r2SCAN meta-GGA predicts that Bi7CoAl8(BO3)16 (space group C2) has an average volume per atom of 13.5 A^3/atom.
r2SCAN meta-GGA gives Nb₄ScC₄(001) surface (space group I4/m) an E_vac − EF of 3.60 eV.
r2SCAN+rVV10 predicts that Ti₄N₃ (space group P6₃mc) has an average volume per atom of 10.6 A^3/atom.
r2SCAN+rVV10 gives In₂SeS (space group R3m) a heat of formation of -0.67 eV atom⁻¹.
r2SCAN meta-GGA gives AgIr₄Sc₅ (space group P4/mmm) a heat of formation of -0.97 eV atom⁻¹.
r2SCAN meta-GGA predicts that Fe₄LuGe₂ (space group Pnnm) has a heat of formation of -0.28 eV atom⁻¹.
r2SCAN+rVV10 gives CdZnTeSe (space group R3m) a computed bandgap of 0.35 eV.
r2SCAN meta-GGA gives NiSnB₂O₆ (space group R3̄) a rigidity modulus of 92 GPa and a tensile modulus of 236 GPa.
r2SCAN meta-GGA gives ScYSrTe₄(001) surface (space group P2/m) a γ_surf of 0.44 J/m2.
r2SCAN+rVV10 gives MgAg₂GeS₄ (space group I4̄) (elements: metals) a minimum anti-site pair energy of 0.36 eV.
r2SCAN+rVV10 predicts that AsTeSe₄ (space group C2/m) has an average volume per atom of 25.1 A^3/atom.
r2SCAN meta-GGA gives InY₆Si₂(031) surface (space group Immm) a γ_surf of 1.21 J/m2.
the study of adsorption in HSE06 (starting from r2SCAN's structures) predicts that Cu₂Pd₃(105) surface (space group P4/mmm) has a hybrid-DFT (HSE06) adsorption energy for *H of -0.62 eV, an energy of adsorption of CO from the Heyd–Scuseria–Ernzerhof (HSE06) functional of -1.964 eV and an atomic hydrogen adsorption energy minus CO adsorption energy with the HSE06 hybrid functional of 1.35 eV.
r2SCAN+rVV10 gives RhSe₂Cl₇(100) surface (space group P2₁/c) a γ_surf of 0.13 J/m2.
r2SCAN meta-GGA gives OsMgO₄ (space group Cmmm) a Debye average elastic wave velocity (vm) of 3.80 km s⁻¹, a highest acoustic velocity v_max over all propagation directions of 7.50 km s⁻¹, a minimum acoustic velocity v_min over all propagation directions of 2.35 km s⁻¹, an acoustic impedance Z (polycrystal) of 44.9 MRayl and a Cahill minimum thermal conductivity κ_min at room temperature of 1.25 W m⁻¹ K⁻¹.
HSE06 hybrid DFT predicts that Dy3Au3As4 (space group I-43d) (remark: 4f levels left out) has a computed bandgap of 1.21 eV.
r2SCAN+rVV10 predicts that Ti₂Sc₂O₇ (space group C2/m) has an average volume per atom of 13.0 A^3/atom.
r2SCAN meta-GGA gives In₃RhMgY(211) surface (space group Pmma) a ΔE_ads of undissociated CH₄ at the r²SCAN level of -0.23 eV.
r2SCAN+rVV10 predicts that the (111) surface of Y2BiO (space group P4/nmm) has a γ_surf of 1.04 J/m2.
r2SCAN meta-GGA predicts that AlScY (space group P6₃/mmc) has a ρ of 3.70 g cm⁻³, a decomposition energy ΔEd (compound minus competing phases) of 21 meV atom⁻¹, a cohesive energy (E_coh) of 4.25 eV atom⁻¹ and a density of states at the Fermi level of 0.98 per eV per atom.
r2SCAN meta-GGA predicts that Pt₂Li(311) surface (space group Fd3̄m) has a γ_surf of 1.46 J/m2.
BEEF-vdW, on RPBE's structures gives Zn₂PtMn(001) surface (space group Pmmn) a BEEF-vdW oxygen adsorption energy E_ads of -0.29 eV, a BEEF-vdW nitrogen adsorption energy E_ads of 0.67 eV and an E_ads(N) − E_ads(O) (BEEF-vdW) of 0.95 eV.
r2SCAN meta-GGA predicts that ZnLi₂GeS₄ (space group Pc) has a heat of formation of -1.04 eV atom⁻¹.
r2SCAN meta-GGA predicts that La₃SbO₇ (space group Cmcm) has a heat of formation of -3.16 eV atom⁻¹.
r2SCAN meta-GGA predicts that TbSnGe (space group Cmcm) has a ρ of 8.12 g cm⁻³, a decomposition energy ΔEd (compound minus competing phases) of -8 meV atom⁻¹ and a density of states at the Fermi level of 0.40 per eV per atom.
r2SCAN meta-GGA predicts that HfVO4 (space group C2/m) (remark: the magnetic order is undecided) has a maximum atomic magnetic moment μ_max of 0.72 μB, a net magnetization of 0.00 T and an energetic preference for ferromagnetism over the lowest-lying alternative ordering of 0.0 meV per magnetic atom.
HSE06 hybrid DFT predicts that LiSiB (space group F-43m) has a computed minimum vertical gap between the valence and conduction bands of 3.16 eV, a ρ of 2.47 g cm⁻³ and a decomposition energy ΔEd (compound minus competing phases) of 40 meV atom⁻¹.
r2SCAN+U predicts that Ti₆Ba₂O₁₃ (space group C2/m) has a maximum atomic magnetic moment μ_max of 0.48 μB, a net magnetization of 0.00 T and an energetic preference for ferromagnetism over the lowest-lying alternative ordering of -62 meV per magnetic atom.
r2SCAN meta-GGA predicts that Sc₄Te₂Se₃(001) surface (space group C2/m) has an E_vac − EF of 4.37 eV.
HSE06+D3 gives SrGeTeO₆ (space group P312) a computed bandgap of 5.40 eV.
r2SCAN+rVV10 predicts that AlSrSiN₃ (space group Cc) has a bulk modulus of 174 GPa.
r2SCAN+rVV10, without spin-orbit coupling, over all directions predicts that PrCuS2 (space group P21/c) has an electron band mass of 0.48 mₑ.